DFT (PBEsol) predicts that the (010) surface of WMo (Cmmm) has an E_vac − EF of 4.76 eV.
RPBE predicts that the (110) surface of MoPt2 (Immm, No. 71) has an E_vac − EF of 5.03 eV.